Simulation summary

At the r2SCAN level, the Hf-Ga-Al compound HfGaAl [Cmmm, no. 65] shows an unsigned quadrupole coupling constant (QCC) of Ga of 29.7 MHz and a frequency of the uppermost Ga NQR line of 16.3 MHz.
According to r2SCAN+U+rVV10, Cs2MgVCl6 (cesium magnesium vanadium chloride) [P-3m1, no. 164] has a me* (∥ ab) of 6.0 m0 and a me* along c of 46 m0.
According to r2SCAN, CaAl2Si2 (calcium aluminum silicide) [P63/mmc, no. 194] has an average partial charge on calcium by Bader partitioning of 1.40 e, an average partial charge on aluminum by Bader partitioning of 1.85 e and an average partial charge on silicon by Bader partitioning of -2.55 e.
At the r2SCAN level, Y3NiIn2Ga3 [P-62m] shows a Bader volume averaged over Y sites of 16.7 Å^3, a Bader volume averaged over Ni sites of 17.9 Å^3, a Bader volume averaged over In sites of 29.6 Å^3 and a Bader volume averaged over Ga sites of 21.1 Å^3.
At the r2SCAN level, LaPdAuSn2 [P21/m] shows a N_5d(EF) of La in states/(eV·La atom) of 0.55, a N_4f(EF) of La in states/(eV·La atom) of 0.11, a N_4d(EF) of Pd in states/(eV·Pd atom) of 0.18, a N_5d(EF) of Au in states/(eV·Au atom) of 0.082, a N_5s(EF) of Sn in states/(eV·Sn atom) of 0.050 and a N_5p(EF) of Sn in states/(eV·Sn atom) of 0.33.
At the r2SCAN+rVV10 level, K2ZrBr2Cl4 [C2/m, no. 12] shows a Bader volume averaged over K sites of 22.2 Å^3, a Bader volume averaged over Zr sites of 11.8 Å^3, a Bader volume averaged over Br sites of 37.6 Å^3 and a Bader volume averaged over Cl sites of 32.4 Å^3.
According to r2SCAN, SrBiO2(NO3) [Cm] has a conduction-band effective mass of 3.70 m0.
At the r2SCAN level, Co5PdSe8 (cobalt palladium selenide) [F-43m, no. 216] shows a Drude plasma energy ħΩ_p of 1.67 eV, a vF,rms of 2.09 ×10⁵ m/s, a ρ·λ of 42.6 ×10⁻¹⁶ Ω m² and a charge-current spin polarization Pj of 48 %.
At the r2SCAN+rVV10 level, PuO2(NO3) [Imm2, no. 44] shows an oxygen 2p occupation number per atom of 4.2 and an occupied O 2p band center relative to the valence band maximum of -4.52 eV.
At the r2SCAN+rVV10 level, AgSe [Cmcm] shows a silver 4d occupation number per atom of 9.8, an occupied Ag 4d band centre relative to EF of -3.83 eV, a selenium 4p occupation number per atom of 4.6 and an occupied Se 4p band centre relative to EF of -3.20 eV.
According to r2SCAN, the Zr-Co-Rh compound Zr8Co2Rh [C2/m, no. 12] has an average partial charge on zirconium by Bader partitioning of 0.86 e, an average partial charge on cobalt by Bader partitioning of -2.17 e and an average partial charge on rhodium by Bader partitioning of -2.50 e.
At the r2SCAN level, the Nb-Rh-Ir compound Nb3RhIr2 [P4/mmm, no. 123] shows a ρ × λ (worst axis) of 7.77 ×10⁻¹⁶ Ω m².
According to r2SCAN, ZrIrPdCu [Pmmm] has a N_4d(EF) of Zr in states/(eV·Zr atom) of 0.33, a N_5d(EF) of Ir in states/(eV·Ir atom) of 0.097, a N_4d(EF) of Pd in states/(eV·Pd atom) of 0.045 and a N_3d(EF) of Cu in states/(eV·Cu atom) of 0.086.
According to r2SCAN shifted to the HSE06 gap, SrVTeO6 [P-31c, no. 163] has a n(E ⊥ c) at 589 nm of 2.02 and a nc(589 nm) of 1.86.
At the r2SCAN+U level, Ca3Cr2O7 (calcium chromium oxide) [Cmc21, no. 36] shows an E_f of -2.8 eV/atom.
At the r2SCAN+rVV10 level, KNaOsBr6 (potassium sodium osmium bromide) [P-31c, no. 163] shows a volume of 32 A^3/atom.